* Ca<sub>2</sub>Sb<sub>2</sub>O<sub>7</sub> (calcium pyroantimonate) [Fd-3m], neutral missing calcium atom (VCa), supercell size: 44 atoms: DD-r2SCANH calculated maximum bandgap in the neighbourhood of the Fermi energy 3.320 eV, calculated gap between the highest occupied and lowest unoccupied levels 3.320 eV, total spin magnetic moment of the cell 2 μB, maximum spin magnetic moment on a single atom 0.899 μB [experiment: undoped Ca2Sb2O7 (Imma): band gap = 3.6 eV (powder)]
* Bi<sub>2</sub>S<sub>2</sub>Se [R-3m]: r2SCAN+D3(BJ) volume 27.1 Å3/atom
* TiRuRhZn, (110) thin film, thickness: approx. 8 Å: r2SCAN calculated electronic band gap 0.00 eV
* Ti<sub>2</sub>VC<sub>3</sub>(100) surface [I4/mmm], 4.5 Å thick film: HSE06 WF 4.10 eV
* ZrPdSn(010) surface [Pnma], 6.8 Å thick film: vdW-DF3-opt2 WF 4.59 eV
* Hf<sub>2</sub>Nb<sub>16</sub>C<sub>15</sub> [P1], large pair separation: HSE06 (remark: doubtful: it includes the strain energy of another functional's geometry) pair interaction energy (negative = attractive) 0.138 eV
* Ta<sub>2</sub>NbWC<sub>3</sub>(11-20) surface [R3m], 6.2 Å thick film: HSE06 (remark: doubtful: it includes the strain energy of another functional's geometry) surface energy 3.43 J/m2
* LaMnFeSi2 [I-4m2], (100) surface, 5.9 Å film: HSE06 magnetic moment per atom 1.30 μB per atom
* TaW<sub>2</sub>(001) surface [C2/m], 12.1 Å thick film: N12 (remark: doubtful: it includes the strain energy of another functional's geometry) surface energy 3.73 J/m2
* Fe<sub>2</sub>Co<sub>4</sub>CGe<sub>2</sub> [I4/mmm]: PBEsol second-order elastic constant C<sub>33</sub> 434.7 GPa, second-order elastic constant C<sub>44</sub> 144.7 GPa, Voigt-Reuss-Hill Poisson ratio ν<sub>VRH</sub> 0.280, aggregate compressional wave velocity V<sub>P</sub> 6.938 km s⁻¹, polycrystalline transverse sound velocity 3.837 km s⁻¹, elastic Debye temperature θ<sub>D</sub> 586.5 K
* MgSeO4 [I-4], (100) surface, 13.5 Å film: vdW-DF3-opt1 electron affinity 5.25 eV
* Sn<sub>7</sub>GeSi<sub>6</sub>C<sub>2</sub> [Pm]: SevenNet-l3i5 (machine-learned potential) volume 24.2 Å3/atom
* WIr<sub>2</sub>Rh [Amm2], cobalt dopant on an iridium site (CoIr) (site 2 of 3), site fraction 1/16: r2SCAN lattice parameter a 4.371 angstrom, lattice constant b 5.474 angstrom, cell length c 9.492 angstrom, mean distance between the dopant and its 12 nearest neighbours 2.692 angstrom, volumetric strain based on volume per atom -0.780 %
* MgCuP [F-43m], (110) surface, 10.2 Å film: LDA electron affinity 3.85 eV
* La<sub>3</sub>Ti<sub>2</sub>N<sub>6</sub>(101) surface [I4/mmm], 11.6 Å thick film: PBEsol WF 4.11 eV
* Sr<sub>3</sub>Pd<sub>4</sub>Sb<sub>4</sub> [Pmmm], neutral strontium-on-antimony antisite (SrSb) (3-fold site), supercell size: 33 atoms: HSE06 density of electronic states g(E) within roughly 0.4 eV on either side of the Fermi level 0.215 states/eV per atom
* Cr<sub>2</sub>Rh<sub>5</sub>(001) surface [C2/c], 13.5 Å thick film: PBEsol WF 4.56 eV
* Sc<sub>2</sub>Cu<sub>2</sub>Zn [P4/mbm], silver dopant on a zinc site (AgZn), site fraction 1/6: SG4 (remark: doubtful: it includes the strain energy of another functional's geometry) energy of substitution 0.06 eV
* GaAl3P3As [Amm2], neutral As-on-Al antisite (next to 4 P), 32-atom cell: HSE06 calculated maximum bandgap in the neighbourhood of the Fermi energy 0.635 eV, calculated gap between the highest occupied and lowest unoccupied levels 0.635 eV
* W<sub>5</sub>MoAlNi [Pmm2]: OFR2 volume 14.8 Å3/atom
* SnTeS4 [P2/m], sheet, 4 layers: LDA electron affinity 5.42 eV
* RbLiSnF<sub>6</sub>(11-20) surface [P312], 8.1 Å thick film: HSE06 electron affinity 3.65 eV
* Cd3Zn5S2Te6 [Cm], Au substituting for Cd (next to 1 S and 3 Te), 1 in 6: r2SCAN energy of substitution 1.58 eV
* MgGaAlSe<sub>2</sub>Te<sub>2</sub> [C2]: HSE06 VRH shear modulus G 18.66 GPa, VRH-averaged elastic modulus E 47.41 GPa, Voigt-Reuss-Hill Poisson ratio ν<sub>VRH</sub> 0.270, aggregate compressional wave velocity V<sub>P</sub> 3.681 km s⁻¹, polycrystalline transverse sound velocity 2.066 km s⁻¹, elastic Debye temperature θ<sub>D</sub> 222.8 K